Calculated properties

| Crystal | System | Functional | Remark | Result |
|---|---|---|---|---|
| dimer-reconstructed Si(100)-(2×1) surface with each dimer atom capped by one Cl | etch step (*Ge)2(*GeCl)SiCl + Cl(g) → (*Ge)(*GeCl)SiCl2 + *Ge• (Cl• breaking the Si-Ge back bond, from the Si side; Ge in place of three of the site's Si neighbours), 1.18 nm² cell | RPBE//r2SCAN+rVV10 | r2SCAN+rVV10 missed its lab check on barriers; its electronic state is in doubt; semilocal DFT tends to lower or remove radicals' barriers; the saddle covers only part of the step; the saddle may be that of another motion; without the halogen atom's spin-orbit coupling | apparent activation barrier relative to the separated reactants -0.51 eV |
| porous organosilicate glass (SiCOH) with two methyl groups to three Si (modelled as Si27C18O45H54) | reaction Si-CH3 + HBr → Si-Br + CH4 of one molecule with one Si-CH3 bond, lowest found in a search over such bonds | r2SCAN+rVV10 | barely checked against measurements; the glass is a bond-switching model; probably about 0.2 eV too low, to judge by coupled cluster on molecules | TS energy (relative to the isolated molecule and bare glass) 1.24 eV |
| α-cristobalite SiO2(101) with 4.9 single silanols per nm² | reaction Zn-O-H* + SiH(NMe2)3 → Zn-O-SiH(NMe2)2* + HNMe2 (next cycle's ligand exchange; following O-H* + ZnMe2 → O-ZnMe* + CH4 and then O-ZnMe* + H2O → O-Zn(OH)* + CH4; the grafted Zn is bonded to one O and one OH of the surface), 1.63 nm² cell | r2SCAN+rVV10 | this method missed its lab check on barriers; a higher saddle may lie on the way; the barrier may be largely the molecule's release from another site; the reference surface relaxed to a lower form | transition state energy ETS referenced to the non-interacting reactants -0.67 eV |
| BPSG dielectric containing three boron and two phosphorus atoms per 14 silicon atoms (represented by Si₂₈B₆P₄O₇₅) | reaction P=O + H2 → P(H)-OH of one molecule with one P=O bond, mean over 3 typical bonds | r2SCAN on r2SCAN+rVV10 geometries | barely checked against measurements; the glass is a bond-switching model; probably about 0.2 eV too low, to judge by coupled cluster on molecules | TS energy (relative to the isolated molecule and bare glass) 2.25 eV; ΔE‡ relative to the molecule's lowest minimum beside the bond 2.14 eV |
| amorphous GeSe2 | reaction Ge-Se + HBr → Ge-Br + H-Se of one molecule with one Ge-Se bond, at one 2.65 Å bond picked as typical, with the attacked Ge bonded to 3 Se, and the leaving Se to 3 Ge at angles of 97° and 105° to the bond | rev-vdW-DF2 on r2SCAN+rVV10 geometries | barely checked against measurements; a learned potential made the glass; probably about 0.2 eV too low, to judge by coupled cluster on molecules; the attacked bond doesn't fully break | TS energy (relative to the isolated molecule and bare glass) 0.86 eV; ΔE‡ relative to the molecule's lowest minimum beside the bond 0.88 eV |
| non-crystalline MgSiO₃ | reaction Mg-O + H2 → Mg-H + H-O of one molecule with one Mg-O bond, at one 2.01 Å bond picked for a low transition state, with the attacked Mg bonded to 4 O, and the leaving O to 1 Si and 3 Mg at angles of 88°, 91° and 122° to the bond | rev-vdW-DF2 on r2SCAN+rVV10 geometries | barely checked against measurements; a learned potential made the glass; other bonds change too; probably about 0.2 eV too low, to judge by coupled cluster on molecules; the search is unsure in glasses with a metal; includes a lasting rearrangement of the glass; a higher saddle may lie on the way | TS energy (relative to the isolated molecule and bare glass) 1.31 eV |
| non-crystalline GeO₂ | reaction Ge-O + HCl → Ge-Cl + H-O of one molecule with one Ge-O bond, lowest found in a search over such bonds | r2SCAN on r2SCAN+rVV10 geometries | barely checked against measurements; a learned potential made the glass; probably about 0.2 eV too low, to judge by coupled cluster on molecules; a higher saddle may lie on the way | TS energy (relative to the isolated molecule and bare glass) 0.19 eV |
| slab of Ge(100)-(2×1) with one OH and one H bonded to every dimer, OH lining one side of the row and H the other | etch step (*Ge)2(*GeH)Ge(OH) + HCl(g) → (*Ge)(*GeH)GeCl(OH) + *GeH (HCl breaking the Ge-Ge back bond), at the Ge that starts bonded to O at 1.80, Ge at 2.44, Ge at 2.45 and Ge at 2.52 Å, whose 2.45 Å bond breaks, 1.28 nm² cell | r2SCAN+rVV10 | this method missed its lab check on barriers; a higher saddle may lie on the way; a lower path may exist; the saddle covers only a later part of the step | transition state energy ETS referenced to the free reactants 1.39 eV |
| a-SiO_x with x = 1.75 (simulation cell: Si₄₀O₇₀) | reaction Si-Si + HBr → Si-Br + H-Si of one molecule with one Si-Si bond, at one 2.32 Å bond picked as typical, with the attacked Si bonded to 3 O and 1 Si, and the leaving Si to 2 O and 2 Si at angles of 106°, 106° and 117° to the bond | rev-vdW-DF2 on r2SCAN+rVV10 geometries | barely checked against measurements; the glass is a bond-switching model; other bonds change too; probably about 0.2 eV too low, to judge by coupled cluster on molecules | TS energy (relative to the isolated molecule and bare glass) 2.93 eV; ΔE‡ relative to the molecule's lowest minimum beside the bond 1.09 eV |
| a-Si₂N₂O (1.7 NH₂ nm⁻², 3.4 OH nm⁻², 3.4 NH nm⁻²) | etch step (*NH)2(*O)Si(OH) + HCl(g) → (*NH)2SiCl(OH) + *OH (HCl breaking the Si-O back bond), at the Si that starts bonded to O at 1.62, O at 1.66, N at 1.70 and N at 1.73 Å, whose 1.66 Å bond breaks, 1.18 nm² cell | RPBE//r2SCAN+rVV10 | r2SCAN+rVV10 missed its lab check on barriers; a higher saddle may lie on the way; its edge-sharing tetrahedra may be unusually reactive; one patch of a glass that a learned potential made; one site of one small amorphous model; the saddle covers only a later part of the step; the surface is metastable, as it has a lower form | transition state energy ETS referenced to the free reactants 1.51 eV |
| non-crystalline La₂Si₂O₇ | reaction Si-O + H2 → Si-H + H-O of one molecule with one Si-O bond, at one 1.64 Å bond picked for a low product, with the attacked Si bonded to 4 O, and the leaving O to 1 Si and 2 La at angles of 96° and 108° to the bond | r2SCAN on r2SCAN+rVV10 geometries | barely checked against measurements; a learned potential made the glass; other bonds change too; probably about 0.2 eV too low, to judge by coupled cluster on molecules; the search is unsure in glasses with a metal; the highest of 3 saddles; a higher saddle may lie on the way | TS energy (relative to the isolated molecule and bare glass) 1.56 eV |
| non-crystalline Al₃O₃N | reaction Al-O + H2 → Al-H + H-O of one molecule with one Al-O bond, at one 1.78 Å bond picked for a low product, with the attacked Al bonded to 4 O and 1 N, and the leaving O to 3 Al at angles of 131° and 134° to the bond | r2SCAN+rVV10 | barely checked against measurements; a learned potential made the glass; other bonds change too; probably about 0.2 eV too low, to judge by coupled cluster on molecules; the search is unsure in glasses with a metal; the attacked bond doesn't fully break | TS energy (relative to the isolated molecule and bare glass) 1.66 eV; ΔE‡ relative to the molecule's lowest minimum beside the bond 0.95 eV |
| non-crystalline SrTiO₃ | reaction Ti-O + H2 → Ti-H + H-O of one molecule with one Ti-O bond, at one 1.84 Å bond picked for a low product, with the attacked Ti bonded to 5 O, and the leaving O to 1 Ti and 4 Sr at angles of 89°, 95°, 105° and 159° to the bond | r2SCAN on r2SCAN+rVV10 geometries | barely checked against measurements; a learned potential made the glass; other bonds change too; probably about 0.2 eV too low, to judge by coupled cluster on molecules; the search is unsure in glasses with a metal; reducing the cations instead may be far more favourable; the attacked bond doesn't fully break | TS energy (relative to the isolated molecule and bare glass) 1.31 eV |
| amorphous sp²-bonded BN | reaction B-N + HBr → B-Br + H-N of one molecule with one B-N bond, mean over 2 typical bonds | r2SCAN on r2SCAN+rVV10 geometries | barely checked against measurements; the glass is a bond-switching model; probably about 0.2 eV too low, to judge by coupled cluster on molecules; many such bonds gave no path; the molecule may have easier ways to react | TS energy (relative to the isolated molecule and bare glass) 3.00 eV; ΔE‡ relative to the molecule's lowest minimum beside the bond 2.34 eV |
| Si₃₀C₁₀O₅₅H₃₀ model of organosilicate glass (SiCOH) with a methyl-to-silicon ratio of 1:3 | reaction Si-CH3 + CH3OH → Si-OCH3 + CH4 of one molecule with one Si-CH3 bond, at one 1.83 Å bond picked as typical, with the attacked Si bonded to O at 1.61, O at 1.62, O at 1.64 and C at 1.83 Å, and the leaving C to 3 H and 1 Si at angles of 110°, 111° and 112° to the bond | PBE0-D3(BJ) on r2SCAN+rVV10 geometries | barely checked against measurements; the glass is a bond-switching model; probably about 0.2 eV too low, to judge by coupled cluster on molecules | TS energy (relative to the isolated molecule and bare glass) 1.64 eV; ΔE‡ relative to the molecule's lowest minimum beside the bond 1.74 eV |
| non-crystalline Y₂O₃ | reaction Y-O + NH3 → Y-NH2 + H-O of one molecule with one Y-O bond, at one 2.21 Å bond picked as typical, with the attacked Y bonded to 6 O, and the leaving O to 4 Y at angles of 94°, 106° and 132° to the bond | rev-vdW-DF2 on r2SCAN+rVV10 geometries | barely checked against measurements; a learned potential made the glass; other bonds change too; probably about 0.2 eV too low, to judge by coupled cluster on molecules; the search is unsure in glasses with a metal; the highest of 2 saddles; the attacked bond doesn't fully break; includes a lasting rearrangement of the glass | TS energy (relative to the isolated molecule and bare glass) 2.05 eV |